Simulation summary

Calculations on H2 adsorbed on disordered RuO2 layer on Ru(0001), with 3.8 OH per nm² (a model of ruthenium's native oxide), carrying the product of WF6 → WF5* + F* (with further changes of bonds) (10 Pa gas pressure, 1.57 nm² cell) with transition-state theory on rev-vdW-DF2//r2SCAN+rVV10 (remark: not checked against measurements; its electronic state is in doubt; one patch of a glass that a learned potential made; the precursor's own reaction is doubtful) yield a log10 of the equilibrium fractional coverage by the intact molecule, ignoring reactions (250 °C) of -8.1.

With transition-state theory on r2SCAN+rVV10, we obtain for dimethylamine adsorbed on a full inhibitor layer of (dimethylamino)trimethylsilane (bound by SiMe3(NMe2) + H* → SiC3H9* + C2H7N; 0.7 per nm²) on methylated a-SiO₂ representing SiOCH, with surface densities of 2.8 nm⁻² for Si-CH₃ and 1.4 nm⁻² for OH (10 Pa gas pressure, 1.45 nm² cell) (remark: this method missed its lab check on layers' densities and losses; one patch of a glass that a learned potential made; the slab may have a lower form) a log10 of the equilibrium fractional coverage by the intact molecule, ignoring reactions (250 °C) of -8.7.

With transition-state theory on r2SCAN+rVV10, we obtain for Mo(CO)6 adsorbed on a full inhibitor layer of (dimethylamino)dimethyl(octyl)silane (bound by SiMe2(nOct)(NMe2) → SiC12H28N* + ½ H2; 1.1 per nm²) on bare TiN(100) (1.78 nm² cell, gas at 10 Pa) (remark: not checked against measurements; with estimated vibrations) a log10 of the equilibrium fractional coverage by the intact molecule, ignoring reactions (250 °C) of -3.2.

Calculations on H2 adsorbed on amorphous Al2O3 with 7.2 OH per nm², carrying the product of O-H* + RuCp2 → O-Ru(C5H5)* + CpH (1.11 nm² cell, gas at 10 Pa) with transition-state theory on ωB97M-V//r2SCAN+rVV10 (remark: not checked against measurements; a bond of the adsorbed molecule is much longer than in the gas; one patch of a glass that a learned potential made; the slab has a lower form) yield a log10 of the equilibrium fractional coverage by the intact molecule, ignoring reactions (250 °C) of -9.5.